Computed values

Formula  Symmetry  System  Functional  Remark  Result  experiment
Co3NiSi8  Pmmm  +1% biaxial strain in the (001) plane  DFT (LDA)  doubtful: the average over energy may be far from the value at the Fermi level itself, and can even change the other way  density of states within about 0.4 eV of the Fermi level 0.274 states/eV per atom  -
WVO4  Pnc2  -  DFT-PBEsol  doubtful  largest spin moment on one atom 1.376 μB  -
SnSi₃C₂Ge₂  P3m1  (0001)-plane biaxial strain: -2%  DFT (LDA)  -  lattice constant a 3.496 Å; lattice constant c 24.13 Å; density 4.840 g/cm³; mean distance to the nearest neighbour 2.050 Å; shortest distance from Ge to its first shell of neighbours 2.260 Å; longest distance from Ge to its first shell of neighbours 2.374 Å  -
Mo2SeTe3  P3m1  +2% uniaxial strain along [0001]  rVV10  -  volume 25.6 Å³ per atom  -
In4GaYN6  Cm  -  hybrid DFT (HSE06)  -  computed smallest direct gap 1.652 eV  -
HfTaSi₂  P4/mmm  -  MACE-MPA-0 (machine-learned potential)  -  shear modulus (Hill average) 72.14 GPa; Young's modulus (Hill average) 182.7 GPa; elastic constant C11 221.6 GPa; elastic constant C12 145.1 GPa; elastic constant C13 22.31 GPa; elastic constant C33 349.2 GPa  -
Sn₂SSe  R3̄m  R3̄m chemical order, 25% hetero-pairs  DFT-PBEsol  -  volume 25.0 Å³ per atom  -
TeSe₅  C2  C2 chemical order, 17% hetero-pairs  MS2  doubtful: it includes the strain energy of another functional's geometry  energy relative to the C2 order with 33% unlike pairs 2.530 meV/atom  -
YNi₂B₂C  I4/mmm  -  DFT-PBEsol  -  formation energy -0.56 eV per atom  -
W₂Mo₂Se₃Te₅  P3m1  uniaxially strained by +2% along [0001], zero transverse strain  rev-vdW-DF2  -  hole mass (harmonic mean over directions) 0.766 m_e; energy relative to the unstrained cell 1.083 meV/atom; uniaxial stress, positive in tension 0.797 GPa  -
Sr2SO5  C2/m  -  MACE-MPA-0 (machine-learned potential)  -  lowest optical phonon at the zone centre (negative if imaginary) -68.72 cm⁻¹  -
ScBCO  -  isolated sheet  DFT (r2SCAN)  -  computed band gap 0.64 eV  -
Sr₂SnTiO₆  Pmm2  -  DFT-PBE  -  computed smallest direct gap 3.019 eV  -
CrSBr  -  isolated sheet, uniaxially strained in-plane by -2.4%, normal to a shortest lattice vector  DFT (r2SCAN)  -  transverse strain in the plane 0.291 %  -
PbReSe₄  P3m1  at a pressure of 0.5 GPa  DFT (LDA)  -  computed band gap 0.00 eV  -
FeMn₂O₄  Fd3̄m  using the FeNi₂O₄ cell parameters  DFT-PBE  -  magnetic moment 1.14 μB per atom  unstrained FeMn2O4 (spinel): saturation moment per atom = 0.221 μB
WTiC₂  Pmm2  -  PET-MAD-S 1.6 (machine-learned potential)  -  shear modulus (Hill average) 171.0 GPa; Young's modulus (Hill average) 424.2 GPa; Poisson's ratio (Hill average) 0.240; longitudinal speed of sound in a polycrystal 7.045 km/s; transverse speed of sound in a polycrystal 4.120 km/s; elastic Debye temperature 620.5 K  -
Ti₂PtPdSi₂  Pmn2₁  (100)-plane biaxial strain: +1%  DFT (r2SCAN)  -  lattice constant a 3.749 Å; lattice constant b 6.407 Å; lattice constant c 7.440 Å; density 8.426 g/cm³; mean distance to the nearest neighbour 2.489 Å; shortest distance from Si to its first shell of neighbours 2.410 Å  -
ScInAl2O6  R3  +2% biaxial strain in the (10-10) plane  rSCAN  -  computed band gap 4.07 eV  -
TaNbO₅  Pm  (001)-plane biaxial strain: +2%  DFT-PBEsol  -  volume 14.1 Å³ per atom  -
Ta₂Si₃C₅  R3m  -  DFT-PBE  -  formation energy -0.05 eV per atom  -
TiNbO₄  P4̄m2  at a pressure of 3 GPa  optB88-vdW  -  computed band gap 0.00 eV  -
CGeSi₁₄  P4̄m2  -  DFT-PBEsol  -  formation energy 0.08 eV per atom  -
Li₂TaPO₆  R3  -  CHGNet 0.3.0+D3(BJ) (machine-learned potential)  -  shear modulus (Hill average) 45.87 GPa; Young's modulus (Hill average) 118.5 GPa; elastic constant C11 230.6 GPa; elastic constant C12 101.8 GPa; elastic constant C13 29.73 GPa; elastic constant C33 132.2 GPa  -